Q: What does r2SCAN+rVV10 give for the C_Se substitution with a neighbouring V_Se on the far side of free-standing 1L 2H-WSe2?
A: The most stable charge with Fermi level in mid gap is 0.00 e.

Task: estimate the HSE result for S_Mo point defect in suspended monolayer 2H-MoS2.
Answer: most stable charge with Fermi level in mid gap 0.00 e, highest stable charge 1 e and lowest stable charge -1 e

Task: estimate the HSE result for the W_S substitution with a neighbouring V_S on the far side of free-standing 1L 2H-WS2.
Answer: most stable charge with Fermi level in mid gap 0.00 e, highest stable charge 1 e and lowest stable charge -1 e

Task: estimate the dielectric-dependent range-separated hybrid r2SCAN result for free-standing 2H-MoSe2 monolayer with an adsorbed C atom (remark: a further charge may be stable).
Answer: most stable charge with Fermi level in mid gap 0.00 e, highest stable charge 2 e and lowest stable charge 0.00 e